Simulation summary

formula & symmetry & method & remark & result \\
\hline
Eu$_4$OBr$_6$ & P6$_3$mc & r²SCAN+rVV10 and HSE06 & signs depend on the cell's orientation & piezoelectric matrix element e$_{15}$ (stress-charge form) 0.02 C/m²; piezoelectric matrix element e$_{31}$ (stress-charge form) 0.05 C/m²; piezoelectric matrix element e$_{33}$ (stress-charge form) -0.17 C/m² \\
ordered Ge$_{0.5}$Si$_{0.5}$ & P$\bar{6}$m2 & r²SCAN & signs depend on the cell's orientation & piezoelectric matrix element e$_{22}$ (stress-charge form) 0.06 C/m² \\
BiFeO$_3$ & R3m & PBEsol+U & signs depend on the cell's orientation & piezoelectric matrix element e$_{15}$ (stress-charge form) 3.45 C/m²; piezoelectric matrix element e$_{22}$ (stress-charge form) -1.15 C/m²; piezoelectric matrix element e$_{31}$ (stress-charge form) 1.87 C/m²; piezoelectric matrix element e$_{33}$ (stress-charge form) 1.75 C/m² \\
ZnNiFe$_4$O$_8$ & R3m & r²SCAN+U and HSE06 & signs depend on the cell's orientation & piezoelectric matrix element e$_{15}$ (stress-charge form) -0.06 C/m²; piezoelectric matrix element e$_{22}$ (stress-charge form) 0.15 C/m²; piezoelectric matrix element e$_{31}$ (stress-charge form) -0.05 C/m²; piezoelectric matrix element e$_{33}$ (stress-charge form) 0.22 C/m² \\